DFT results

Compound, Space group, Case, Theory, Remark, Total spin magnetic moment of the cell [μ_B], Maximum site-projected spin moment [μ_B]
Ga3BP4, P-4m2, "Cd_{Ga} (site 2 of 2), 1 in every 12 substituted", PBEsol, doubtful, 0.254, 0.029